Relaxed structures from a DFT study of interstitial H at the threading mixed (a+c) dislocation in AlN (P63mc)

They can include metastable forms and reference structures, such as a clean host or a free molecule. Learned potentials proposed many of the starting structures, and made any amorphous part.

The defect in the dipole's cell (Al336HN336, charge -1), relaxed in r2SCAN:
673
Lattice="18.421 -18.8895 1.8583 18.7425 18.8895 -2.6399 0 0 9.9566" pbc="T T T"
N 22.89 11.658 -1.554
N 16.709 11.733 -1.479
Al 27.489 7.243 -1.416
N 19.828 11.696 -1.434
N 15.305 14.481 -1.378
Al 25.936 9.859 -1.277
N 18.46 14.416 -1.257
N 21.548 14.377 -1.288
Al 26.08 4.571 -1.054
Al 24.44 7.207 -1.087
Al 13.5 9.939 -1.149
Al 15.115 7.201 -0.999
Al 22.875 9.873 -1.007
Al 24.456 12.524 -1.027
N 17.301 17.145 -0.972
N 20.381 17.096 -0.982
Al 18.264 7.212 -0.887
Al 21.373 7.201 -0.915
Al 16.657 9.916 -0.946
Al 19.787 9.894 -0.898
Al 15.14 12.645 -0.942
Al 27.891 1.99 -0.792
Al 16.841 4.514 -0.797
Al 19.966 4.518 -0.77
Al 23.046 4.518 -0.846
Al 18.295 12.599 -0.803
Al 21.4 12.57 -0.83
Al 24.845 1.847 -0.673
Al 34.458 1.001 -0.647
Al 31.308 1.344 -0.599
Al 18.688 1.819 -0.576
Al 21.774 1.818 -0.6
Al 16.942 15.33 -0.612
Al 20.055 15.284 -0.585
Al 29.583 -0.543 -0.528
Al 23.6 -0.881 -0.379
Al 26.672 -0.817 -0.391
N 31.926 4.799 -0.323
Al 18.889 18.01 -0.284
H 30.41 2.704 -0.222
Al 25.465 -3.571 -0.1
Al 9.438 0.45 -0.069
Al 33.387 3.73 -0.103
N 30.381 -4.309 -0.02
N 7.094 4.411 -0.013
Al 28.647 -3.474 0.121
Al 6.545 0.775 0.053
Al 3.484 0.866 0.058
Al 27.193 -6.254 0.195
Al 13.183 -3.679 0.235
N 28.933 4.753 0.305
N 8.837 7.095 0.308
Al 5.425 3.535 0.388
N 10.376 4.265 0.484
N 27.419 7.292 0.464
N 10.409 9.909 0.465
Al 30.357 -6.137 0.551
N 8.713 -4.664 0.627
Al 8.618 3.43 0.604
Al 30.535 3.977 0.622
N 25.887 9.899 0.608
Al 11.769 -6.369 0.705
Al 7.195 6.204 0.704
N 11.968 7.11 0.658
N 7.168 -7.27 0.784
N 26.052 4.565 0.824
N 24.412 7.216 0.799
N 13.523 9.937 0.768
N 32.649 -1.634 0.902
Al 29.005 6.46 0.883
N 15.129 7.188 0.914
N 22.848 9.891 0.885
N 24.404 12.568 0.861
Al 10.255 -9.015 0.969
Al 10.269 -3.878 0.992
N 13.682 4.408 0.967
N 23.05 4.507 1.047
Al 10.364 6.121 1.047
N 18.272 7.205 1.017
N 21.367 7.2 0.981
Al 27.463 9.033 1.037
N 16.666 9.918 0.962
N 19.779 9.903 1.002
N 15.158 12.658 0.968
Al 32.237 -3.433 1.088
N 27.975 1.964 1.091
N 16.86 4.493 1.111
N 19.98 4.504 1.13
N 18.284 12.617 1.1
N 21.368 12.597 1.066
Al 8.741 -6.413 1.197
N 5.813 -4.573 1.16
N 24.882 1.824 1.224
Al 11.94 8.969 1.201
N 29.555 -0.565 1.34
N 34.528 1.02 1.253
N 31.521 1.209 1.32
N 12.504 1.61 1.333
N 15.612 1.762 1.317
N 18.709 1.8 1.327
N 21.799 1.801 1.3
Al 25.986 6.35 1.297
N 20.009 15.318 1.316
N 16.904 15.351 1.294
Al 27.648 3.761 1.352
Al 13.559 6.256 1.421
Al 24.407 8.988 1.365
Al 13.518 11.779 1.362
N 7.79 -1.968 1.497
N 20.534 -0.908 1.537
N 23.614 -0.903 1.521
N 26.671 -0.841 1.499
Al 12.164 3.438 1.544
Al 22.934 6.304 1.54
Al 15.078 9.019 1.46
Al 21.333 8.989 1.549
Al 22.905 11.654 1.535
N 4.718 -1.836 1.6
N 11.325 -1.327 1.635
N 14.36 -0.993 1.638
N 17.448 -0.917 1.573
Al 34.249 -0.804 1.592
Al 24.63 3.632 1.636
Al 16.719 6.313 1.598
Al 19.844 6.31 1.633
Al 18.223 9.01 1.58
Al 16.692 11.721 1.591
Al 19.824 11.686 1.645
N 18.848 18.05 1.615
N 22.32 -14.39 1.711
N 19.203 -14.338 1.723
Al 7.374 -3.749 1.724
N 22.354 -3.62 1.741
Al 15.327 3.582 1.72
Al 15.258 14.446 1.686
N 19.254 -3.612 1.76
N 25.486 -3.596 1.809
Al 31.309 -0.574 1.77
N 9.413 0.482 1.794
Al 18.459 3.613 1.777
Al 21.56 3.61 1.752
N 33.382 3.76 1.767
Al 18.432 14.391 1.816
Al 21.532 14.357 1.794
Al 18.822 -17.976 1.939
N 16.153 -14.261 1.878
N 20.933 -11.687 1.873
N 24.08 -11.739 1.934
N 22.553 -9.021 1.94
N 20.947 -6.316 1.882
N 24.072 -6.324 1.924
N 16.183 -3.629 1.867
N 6.555 0.816 1.943
Al 23.391 0.917 1.938
Al 26.514 1.002 1.855
Al 29.684 1.487 1.901
N 17.839 -11.639 1.968
N 19.436 -8.988 1.96
N 17.853 -6.3 1.964
Al 4.381 -3.645 1.974
N 28.672 -3.494 2.019
Al 14.132 0.835 2.013
N 3.508 0.895 1.957
Al 17.206 0.899 1.994
Al 20.295 0.906 1.978
Al 33.052 1.963 2.023
N 16.355 -8.961 2.127
N 25.697 -9.033 2.064
N 27.221 -6.271 2.105
N 13.158 -3.752 2.102
Al 17.273 17.12 2.096
Al 20.351 17.072 2.093
Al 20.723 -15.298 2.21
N 14.788 -11.563 2.233
N 14.786 -6.33 2.184
Al 19.03 -1.8 2.213
Al 22.116 -1.8 2.189
Al 25.209 -1.76 2.199
Al 28.298 -1.634 2.184
Al 11.172 0.522 2.18
Al 17.65 -15.257 2.289
Al 15.956 -1.821 2.286
Al 9.489 -1.495 2.336
Al 6.336 -1.02 2.277
Al 3.23 -0.926 2.329
N 5.449 3.571 2.296
Al 19.37 -12.582 2.448
Al 22.471 -12.619 2.426
N 13.274 -8.95 2.443
Al 20.826 -4.506 2.383
Al 23.947 -4.497 2.408
Al 12.905 -1.963 2.396
N 30.393 3.68 2.409
Al 20.985 -9.903 2.514
Al 19.412 -7.197 2.528
Al 22.514 -7.212 2.501
N 30.408 -6.149 2.472
Al 17.751 -4.501 2.457
N 8.632 3.433 2.494
Al 16.312 -12.529 2.63
Al 17.903 -9.876 2.616
Al 24.107 -9.933 2.561
Al 25.653 -7.199 2.609
N 11.717 -6.329 2.584
Al 27.124 -4.417 2.558
N 7.223 6.222 2.614
N 11.724 -11.553 2.655
Al 16.353 -7.191 2.693
Al 14.725 -4.544 2.655
Al 8.188 1.59 2.65
Al 5.103 1.74 2.654
Al 2.02 1.8 2.654
Al 27.249 -9.95 2.756
N 10.143 -3.651 2.763
Al 31.936 4.577 2.766
N 28.961 6.373 2.764
Al 14.85 -9.829 2.874
N 10.2 -8.973 2.851
Al 28.802 -7.124 2.868
N 27.423 8.993 2.92
Al 13.309 -12.419 3.029
Al 13.3 -7.193 3.008
N 32.17 -3.464 2.966
Al 7.096 4.372 3.05
N 10.42 6.121 2.97
N 8.684 -6.351 3.076
Al 11.705 -4.543 3.1
Al 30.424 -4.305 3.064
N 11.975 8.955 3.117
N 27.527 3.668 3.227
N 25.931 6.315 3.185
Al 11.788 -9.825 3.258
N 13.587 6.24 3.331
N 24.37 8.971 3.254
N 13.545 11.786 3.279
Al 10.261 -7.233 3.446
N 12.145 3.448 3.437
Al 29.104 4.604 3.416
N 22.892 6.282 3.435
Al 8.807 7.085 3.368
N 15.096 9.016 3.371
N 21.313 8.983 3.446
N 22.889 11.659 3.425
N 34.219 -0.77 3.488
N 24.558 3.591 3.528
N 16.714 6.299 3.503
N 19.819 6.294 3.533
N 18.221 9.01 3.483
Al 10.382 9.909 3.526
N 16.706 11.74 3.5
N 19.827 11.698 3.545
N 7.276 -3.661 3.59
N 31.284 -0.589 3.646
N 15.305 3.561 3.627
Al 10.421 4.295 3.57
Al 27.49 7.238 3.56
N 15.297 14.501 3.604
Al 8.831 -4.618 3.746
N 18.424 3.588 3.681
N 21.509 3.579 3.651
Al 11.95 7.124 3.718
Al 25.936 9.859 3.703
N 18.458 14.42 3.722
N 21.547 14.378 3.69
N 18.857 -17.95 3.84
N 23.332 0.876 3.839
N 26.432 0.942 3.76
N 29.548 1.313 3.791
Al 13.5 9.942 3.829
Al 7.213 -7.248 3.884
N 4.316 -3.598 3.866
N 14.105 0.8 3.909
N 17.169 0.865 3.894
N 20.247 0.872 3.879
N 33.026 2.039 3.91
Al 26.083 4.576 3.921
Al 24.44 7.208 3.891
Al 32.641 -1.67 3.985
Al 13.659 4.452 4.028
Al 15.114 7.202 3.979
Al 16.655 9.92 4.033
Al 22.874 9.874 3.972
Al 24.455 12.524 3.952
Al 15.136 12.655 4.038
N 20.379 17.099 3.996
N 17.298 17.158 4.002
N 20.744 -15.27 4.114
N 18.986 -1.834 4.113
N 22.073 -1.835 4.091
N 25.167 -1.805 4.103
N 28.239 -1.707 4.079
N 11.154 0.554 4.056
Al 23.047 4.519 4.132
Al 18.264 7.213 4.091
Al 21.372 7.202 4.063
Al 19.786 9.896 4.081
Al 21.4 12.571 4.148
N 17.665 -15.228 4.185
N 15.913 -1.86 4.183
N 9.428 -1.383 4.239
N 6.279 -0.965 4.18
N 3.178 -0.88 4.23
Al 27.901 2.019 4.175
Al 16.841 4.514 4.181
Al 19.966 4.518 4.208
Al 18.294 12.602 4.176
N 19.371 -12.561 4.345
N 22.485 -12.596 4.328
Al 5.825 -4.594 4.258
N 20.794 -4.529 4.284
N 23.926 -4.523 4.315
N 12.884 -2.019 4.276
Al 34.478 0.981 4.338
Al 31.407 1.21 4.283
Al 24.861 1.846 4.294
N 20.98 -9.895 4.414
N 19.386 -7.206 4.424
N 22.503 -7.22 4.405
N 17.706 -4.53 4.351
Al 29.579 -0.526 4.425
Al 12.505 1.675 4.403
Al 15.596 1.792 4.391
Al 18.69 1.819 4.402
Al 21.78 1.818 4.376
Al 16.943 15.339 4.367
Al 20.056 15.286 4.394
N 16.297 -12.514 4.518
N 17.881 -9.87 4.509
N 24.117 -9.928 4.469
N 25.66 -7.214 4.521
N 14.663 -4.581 4.539
N 27.115 -4.456 4.473
N 8.137 1.653 4.542
Al 17.366 -17.043 4.566
N 16.307 -7.209 4.583
Al 7.736 -2.041 4.596
Al 20.516 -0.89 4.614
Al 23.599 -0.88 4.601
Al 26.669 -0.806 4.588
N 1.977 1.843 4.555
N 5.064 1.787 4.554
N 31.849 4.661 4.64
N 27.275 -9.961 4.673
Al 4.685 -1.867 4.678
Al 11.293 -1.211 4.731
Al 14.345 -0.952 4.714
Al 17.433 -0.894 4.65
Al 18.89 18.012 4.698
Al 19.236 -14.374 4.805
Al 22.338 -14.419 4.784
N 14.803 -9.855 4.762
N 28.832 -7.146 4.786
Al 19.242 -3.596 4.839
Al 22.336 -3.6 4.815
N 13.247 -12.5 4.908
N 13.243 -7.226 4.892
Al 25.465 -3.566 4.877
Al 9.438 0.451 4.909
Al 33.396 3.697 4.868
Al 16.196 -14.318 4.965
Al 24.073 -11.75 5.003
Al 20.943 -11.701 4.951
Al 19.443 -8.99 5.042
Al 22.546 -9.018 5.014
Al 17.855 -6.293 5.048
Al 20.939 -6.304 4.959
Al 24.055 -6.307 4.996
N 11.62 -4.626 4.969
N 30.376 -4.299 4.954
Al 16.181 -3.606 4.953
Al 6.545 0.776 5.032
Al 3.484 0.866 5.037
N 7.093 4.411 4.965
Al 17.864 -11.662 5.053
N 11.742 -9.865 5.14
Al 25.677 -9.029 5.131
Al 28.649 -3.462 5.094
Al 16.372 -8.976 5.219
Al 27.194 -6.249 5.172
Al 13.182 -3.68 5.214
Al 14.819 -11.633 5.334
N 10.204 -7.27 5.326
Al 14.805 -6.317 5.28
N 28.987 4.623 5.282
N 8.837 7.095 5.286
Al 5.424 3.535 5.366
N 27.44 7.25 5.438
N 10.409 9.91 5.443
Al 13.313 -8.98 5.539
Al 30.356 -6.129 5.528
N 10.376 4.265 5.462
N 8.713 -4.663 5.607
Al 8.618 3.43 5.582
N 11.968 7.111 5.636
N 25.898 9.884 5.587
Al 11.769 -6.369 5.684
Al 30.552 3.827 5.709
Al 7.195 6.204 5.682
N 13.523 9.939 5.746
Al 11.788 -11.621 5.757
N 7.167 -7.27 5.764
N 26.064 4.553 5.804
Al 29.022 6.383 5.845
N 24.419 7.21 5.778
N 24.409 12.562 5.839
N 32.653 -1.592 5.892
N 13.682 4.408 5.945
N 15.129 7.188 5.892
N 16.666 9.92 5.94
N 22.851 9.889 5.864
N 15.156 12.664 5.946
Al 10.257 -9.016 5.95
Al 10.269 -3.877 5.974
N 23.051 4.506 6.024
Al 10.364 6.121 6.025
N 18.273 7.206 5.995
N 21.369 7.2 5.959
Al 27.474 9.003 6.011
N 19.78 9.904 5.98
N 21.37 12.596 6.045
N 5.812 -4.572 6.139
Al 32.237 -3.406 6.085
N 27.922 1.93 6.057
N 16.86 4.493 6.089
N 19.98 4.504 6.108
N 18.284 12.618 6.078
Al 8.741 -6.413 6.176
N 34.476 1.041 6.246
N 31.387 1.393 6.181
N 24.873 1.817 6.195
Al 11.94 8.969 6.179
N 29.575 -0.612 6.283
N 12.504 1.609 6.311
N 15.611 1.761 6.295
N 18.709 1.8 6.304
N 21.796 1.8 6.277
Al 25.992 6.339 6.279
Al 24.411 8.983 6.343
Al 13.518 11.78 6.339
N 20.01 15.318 6.295
N 16.905 15.358 6.271
Al 27.638 3.722 6.352
Al 13.559 6.256 6.399
Al 15.078 9.02 6.438
N 17.321 -16.998 6.467
N 7.789 -1.968 6.476
N 20.534 -0.909 6.516
N 23.616 -0.904 6.501
N 26.68 -0.849 6.488
Al 12.164 3.437 6.523
Al 22.936 6.303 6.518
Al 21.334 8.988 6.527
Al 22.907 11.652 6.513
N 4.717 -1.835 6.579
N 11.323 -1.329 6.614
N 14.359 -0.995 6.616
N 17.447 -0.918 6.551
Al 34.258 -0.793 6.589
Al 24.628 3.627 6.612
Al 16.719 6.313 6.576
Al 19.845 6.31 6.611
Al 18.223 9.011 6.558
Al 16.691 11.723 6.569
Al 19.825 11.687 6.623
N 18.851 18.051 6.596
N 22.319 -14.39 6.689
N 19.201 -14.339 6.702
Al 7.374 -3.749 6.702
N 19.253 -3.614 6.738
N 22.354 -3.621 6.719
Al 31.324 -0.517 6.736
Al 15.327 3.581 6.698
Al 21.56 3.609 6.73
N 33.375 3.795 6.741
Al 15.258 14.454 6.665
N 16.181 -3.632 6.846
N 25.486 -3.601 6.785
N 9.412 0.483 6.772
Al 29.518 1.262 6.834
Al 18.459 3.613 6.755
Al 18.432 14.393 6.795
Al 21.533 14.356 6.773
Al 18.827 -17.98 6.919
N 16.144 -14.271 6.852
N 20.931 -11.687 6.851
N 24.08 -11.739 6.912
N 17.833 -11.644 6.946
N 19.433 -8.991 6.938
N 22.552 -9.022 6.918
N 17.849 -6.305 6.943
N 20.945 -6.318 6.86
N 24.071 -6.325 6.902
N 6.554 0.816 6.922
N 3.503 0.896 6.936
Al 23.383 0.916 6.918
Al 26.473 0.986 6.857
N 25.697 -9.033 7.042
Al 4.381 -3.644 6.953
N 28.67 -3.5 6.992
Al 14.132 0.834 6.991
Al 17.205 0.898 6.972
Al 20.292 0.906 6.956
Al 32.989 2.016 7.026
N 16.346 -8.975 7.107
N 27.22 -6.273 7.082
N 13.157 -3.755 7.081
Al 17.276 17.124 7.083
Al 20.352 17.072 7.073
Al 20.722 -15.298 7.189
N 14.768 -11.606 7.216
N 14.783 -6.336 7.164
Al 19.029 -1.802 7.192
Al 22.116 -1.801 7.168
Al 25.21 -1.768 7.18
Al 28.307 -1.651 7.185
Al 11.172 0.522 7.158
Al 17.65 -15.26 7.266
Al 15.956 -1.822 7.265
Al 9.487 -1.492 7.313
Al 6.335 -1.02 7.255
Al 3.229 -0.925 7.308
N 5.448 3.57 7.274
Al 19.369 -12.583 7.426
Al 22.471 -12.619 7.404
N 13.269 -8.967 7.422
Al 17.749 -4.504 7.436
Al 20.825 -4.507 7.362
Al 23.946 -4.499 7.387
Al 12.904 -1.966 7.375
Al 20.984 -9.904 7.492
Al 24.107 -9.933 7.539
Al 19.411 -7.199 7.506
Al 22.513 -7.213 7.479
N 30.408 -6.147 7.45
Al 27.123 -4.421 7.538
N 8.631 3.433 7.472
N 30.423 3.771 7.476
Al 16.312 -12.54 7.612
N 11.724 -11.594 7.632
Al 17.901 -9.88 7.595
Al 25.652 -7.2 7.587
N 11.717 -6.337 7.563
Al 14.724 -4.548 7.633
Al 8.187 1.59 7.629
Al 5.101 1.741 7.632
Al 2.014 1.801 7.633
N 7.223 6.222 7.592
Al 27.249 -9.95 7.734
Al 16.349 -7.2 7.671
N 10.144 -3.657 7.744
N 28.953 6.383 7.723
N 10.206 -8.991 7.83
Al 28.802 -7.125 7.846
Al 31.959 4.655 7.783
N 8.854 8.927 7.793
Al 14.84 -9.855 7.851
N 10.42 6.12 7.948
N 27.422 8.992 7.894
Al 13.289 -12.498 7.992
Al 13.299 -7.206 7.986
Al 30.426 -4.306 8.047
N 32.164 -3.447 7.953
Al 7.095 4.372 8.028
N 8.688 -6.359 8.054
Al 11.705 -4.551 8.079
N 11.975 8.954 8.095
Al 11.79 -9.857 8.237
N 27.528 3.652 8.219
N 25.934 6.311 8.166
N 24.371 8.969 8.232
N 13.587 6.239 8.309
Al 8.807 7.084 8.347
N 15.096 9.014 8.349
N 13.546 11.78 8.256
Al 10.263 -7.247 8.424
N 12.145 3.448 8.415
Al 29.078 4.635 8.412
N 22.892 6.281 8.412
N 21.314 8.982 8.424
N 34.23 -0.757 8.478
N 24.554 3.589 8.503
Al 10.421 4.294 8.548
N 16.714 6.298 8.481
N 19.819 6.293 8.511
N 18.223 9.008 8.461
Al 10.382 9.907 8.505
N 7.278 -3.664 8.568
N 31.314 -0.503 8.601
N 15.305 3.561 8.605
N 21.507 3.579 8.629
Al 8.831 -4.625 8.723
N 29.404 1.141 8.66
N 18.423 3.588 8.659
Al 11.95 7.123 8.696
N 18.841 -17.946 8.821
N 4.317 -3.6 8.845
N 23.322 0.876 8.819
N 26.397 0.935 8.757
Al 7.218 -7.258 8.86
N 14.105 0.8 8.887
N 17.168 0.865 8.872
N 20.244 0.872 8.857
N 32.995 2.071 8.906
Al 32.633 -1.628 8.967
N 11.154 0.554 9.034
Al 13.659 4.451 9.006
N 20.742 -15.27 9.092
N 18.986 -1.834 9.091
N 22.073 -1.836 9.069
N 25.167 -1.814 9.08
N 28.251 -1.747 9.081
N 17.66 -15.223 9.161
Al 5.827 -4.598 9.235
N 15.914 -1.859 9.161
N 9.429 -1.384 9.216
N 6.28 -0.967 9.158
N 3.18 -0.881 9.208
N 19.372 -12.56 9.323
N 22.485 -12.596 9.306
N 17.707 -4.529 9.329
N 20.794 -4.529 9.262
N 23.926 -4.526 9.294
N 12.885 -2.019 9.254
N 20.981 -9.895 9.392
N 24.117 -9.929 9.447
N 19.387 -7.205 9.402
N 22.503 -7.221 9.383
Al 12.505 1.675 9.381
Al 15.596 1.793 9.37
Al 17.347 -17.035 9.548
N 16.303 -12.506 9.498
N 17.884 -9.867 9.487
N 25.659 -7.217 9.5
N 14.664 -4.579 9.517
N 27.113 -4.467 9.453
N 8.137 1.652 9.52
N 1.977 1.843 9.532
N 5.064 1.787 9.532
N 16.31 -7.205 9.559
Al 7.737 -2.044 9.574
Al 17.433 -0.893 9.628
Al 20.516 -0.89 9.592
N 14.809 -9.84 9.734
Al 4.686 -1.869 9.656
Al 11.293 -1.211 9.709
Al 14.346 -0.951 9.692
Al 19.234 -14.373 9.784
Al 22.337 -14.419 9.763
N 28.832 -7.15 9.765
Al 19.243 -3.594 9.817
Al 22.337 -3.601 9.793
Al 16.198 -14.308 9.949
N 13.258 -12.461 9.864
Al 20.944 -11.7 9.929
N 13.244 -7.223 9.87
Al 20.94 -6.304 9.938
N 11.623 -4.626 9.947
Al 16.182 -3.604 9.931
Al 24.073 -11.751 9.981
Al 17.869 -11.657 10.033
Al 19.445 -8.988 10.02
Al 22.547 -9.019 9.992
Al 17.857 -6.29 10.026
Al 24.055 -6.309 9.975
N 11.743 -9.86 10.117
Al 25.677 -9.031 10.109
Al 16.377 -8.968 10.195
Al 14.826 -11.611 10.305
N 10.205 -7.269 10.303
Al 14.806 -6.315 10.257
Al 13.315 -8.976 10.515
Al 11.786 -11.616 10.73
N 17.316 -16.991 11.442
